Crystal; Symmetry; Method; Magnetic energy difference ΔE = E_other − EFM (lowest-energy other order) [meV per magnetic atom]
BiRu2O5; Pnma; r2SCAN+rVV10; -26
V2NbAs3; P-6m2; r²SCAN; -92